ωB97M(2)//PBE0-D3(BJ) predicts that the gas-phase reaction Ta(NEt2)5 + HF → TaF(NEt2)4 + HNEt2 (remark: not checked against measurements) has a molar enthalpy of reaction, Δ_rH_m, at 298 K of -120.6 kJ/mol. r2SCAN + T-matrix and Boltzmann transport gives Ta on Ga's site in wurtzite GaN (space group P63mc) (charge +2, no free-carrier scattering, 1e20 defects/cm³) (remark: this method missed its lab check on dopants that give free carriers; the defect's scattering is probably a little low) a κ_lat perpendicular to c at 300 K of 103 W/m-K and a phonon thermal conductivity parallel to the c-axis at T = 300 K of 97.8 W/m-K. r2SCAN on HSE06 geometries gives Al_Si-C_Si in beta-Si3N4 (charge 0, spin 1/2, about C1 symmetry, nucleus: Si with 4 N at 1.71 to 1.75 Å, 3.32 Å from the atom with the most spin) a net unpaired spin inside the atomic Voronoi polyhedron of 0.002 electrons. DFT (r2SCAN) gives oxygen-vacancy–hydrogen complex near the amorphous SiO2/amorphous InGaZnO4 interface (model no. 2) (depth in a-InGaZnO4 = 2.1 Å, relative to interface 2) (remark: one site in one model; a lower structure may be missing; the passivant doesn't stay bonded at the defect; its depth differs with its charge; not checked against measurements) a binding energy (positive if bound) relative to interstitial H 5.0 Å into the amorphous InGaZnO4, Fermi level at the VBM of amorphous InGaZnO4 of -0.12 eV, an E_b (positive if bound) vs. interstitial H 5.0 Å into amorphous InGaZnO4, E_F at mid-gap of amorphous InGaZnO4 of -0.12 eV and an E_b (positive if bound) vs. interstitial H 5.0 Å into amorphous InGaZnO4, E_F at the conduction band minimum of amorphous InGaZnO4 of -0.12 eV. harmonic transition-state theory on rev-vdW-DF2 predicts that the reaction Ru(cyclo[C(CH2CH2)CHCHCHCHCH])* → Ru* + cyclo[C(CH2CH2)CHCHCHCHCH]* on Ru(10-15) (remark: this method missed its lab check on barriers; the barrier may be too low, as DFT didn't follow the whole path) has a log10 of the rate constant of the forward reaction in s⁻¹ at 200 °C of 2.5, a log10 of the rate constant of the forward reaction in s⁻¹ at 300 °C of 4.2, a log10 of the rate constant of the forward reaction in s⁻¹ at 400 °C of 5.4 and a base-10 logarithm of the per-site reverse rate constant in s⁻¹ at 300 °C and unit coverages of 6.1. RPBE on r2SCAN geometries gives the Si primary knock-on atom (PKA) in Si (space group Fd-3m, #227) (144-atom simulation box at 0 K, one trajectory at recoil energy 27.1 eV, 4 bonded Si neighbours, knock-on along [-0.04 -0.73 1] at 35° to the direction towards one of them, Si atom 3.8 Å forward along the recoil axis and 0.6 Å off it) (remark: not checked against measurements) a maximum potential energy along the trajectory relative to the perfect crystal of 20.96 eV. rev-vdW-DF2 predicts that the elementary step BF(ads) + H(ads) → HF(ads) + B(ads) on W(110) (remark: not checked against measurements) has a reaction energy relative to isolated adsorbed species, without coadsorbate interactions of 2.04 eV. HISS gives a Si dangling bond (backed by three Si, a centre of the Pb family) near the interface of SiO2 on Si(110) (1.0 Å into the Si from interface 1) (remark: one site in one model; the same calculation in HSE06 failed its lab check) an E_t − E_v (+1/0), Si of 0.15 eV and an E_t − E_v (0/-1), Si of 1.26 eV.